* otherwise Cl-passivated Ge(001)-2×1 surface, reaction AsH2C(CH3)3(g) → AsHC(CH3)3* + H* (dissociative adsorption) at the two atoms of one dimer (bare Ge and bare Ge), 2.56 nm² cell: HSE06-D3(BJ)//r2SCAN+rVV10 with a ωB97M-V cluster correction (remark: r2SCAN+rVV10 missed its lab check on barriers) activation barrier (from the adsorbed state) 1.42 eV, transition-state energy (relative to the separated reactants) -0.56 eV, reverse barrier 1.44 eV
* columbium carbide in Fm-3m, No. 225, migration of the Cl interstitial, at rest Cl takes a site of C and pushes that atom out, under 1 bar each of HCl and H2, as if the solution stayed dilute and no compound formed: RPBE + harmonic transition-state theory on rescaled r2SCAN geometries and vibrations (remark: not checked against measurements; the defect's cell may have distorted, which slightly raises its energy; the small cell strains the interstitial, raising its energy; the small cell strains the saddle, raising its energy; a lower path may have been missed; reaching this path from the most stable site may cost more) log10 of the permeability in atoms/(m s) (100 °C) -143.2, log10 of the permeability in atoms/(m s) (400 °C) -71.8, log10 of the permeability in atoms/(m s) (800 °C) -38.6
* B at the [1-10]-tilt Σ3 (112) coherent twin boundary in body-centered cubic W, 1.36 solute atoms per nm²: r²SCAN (remark: this method missed its lab check) segregation energy from its most stable site in bulk W (negative if bound) (most stable site) -1.70 eV
* amorphous mixed oxide of indium, gallium and zinc in the atomic proportions 2:3:1, In atom (bonded to 6 O; to 5 O without the defect; 3.58 Å from the defect) at interstitial H (charge +1; as a hydroxyl; nearest metals Ga at 2.5 Å, In at 2.6 Å, In at 2.6 Å, In at 2.8 Å and Zn at 3.2 Å): r²SCAN (remark: such values missed their lab check, which had only other elements; a learned potential made the glass; includes a lasting rearrangement of the glass) quadrupole coupling C_Q of ¹¹⁵In 246 MHz, field-gradient asymmetry η 0.13